Calculated properties

Within DFT (PBEsol), Ba2HfTiO6 (space group Fm-3m) (remark: doubtful) is found to have a harmonic average of the effective mass of holes over crystal directions of 1.121 mₑ.

Within DFT (PBEsol), Ca3Al2N4 (space group C2/c) (-2% axial strain in the [001] direction) is found to have a theoretical energy gap of 2.3 eV.

SnZnS2 (space group P-6m2) was studied in HSE06@PBE, where its theoretical energy gap equals 1.9 eV.

W3MoSe8 (space group Pmm2) (+0.75% (010) biaxial strain) was studied in GFN1-xTB (tight binding), where its electron effective mass equals 0.75 mₑ.

Within DFT-LDA, GeSc2SeTe3 (space group Imm2) (-1.5% axial strain in the [010] direction) is found to have a lattice constant a of 5.651 Å, a cell parameter along the b axis of 5.649 Å, a c-axis length of 11.13 Å, a density ρ of 5.832 g/cm3, a mean nearest-neighbour distance of 2.719 Å and a minimum first-shell distance around Ge of 2.553 Å.

Within DFT (PBE), Ba3SrO2I4 (space group Cm) is found to have a theoretical Eg^dir of 3.313 eV.

Within MACE-MPA-0 (machine-learned potential), In2AsSb (space group R3m) (-1% axial strain in the [1-100] direction) is found to have a strain energy of 0.503 meV per atom and a uniaxial stress (+ tensile, − compressive) of -0.491 GPa.

BaPbZr2O6 (space group P4/mmm) (+1% biaxial strain in the (001) plane) was studied in PET-OMAD-S (machine-learned potential), where its strain energy equals 3.008 meV per atom and its average of the two in-plane principal stresses (tension taken as positive) equals 3.275 GPa.